Calculated properties

We ran GFN1-xTB (tight binding) on InGaN2 in P3m1 (uniaxial ε_[0001] = -3%, ε⊥ = 0) and found that its softest optical mode frequency at q = 0 (negative if unstable) is 75.40 1/cm.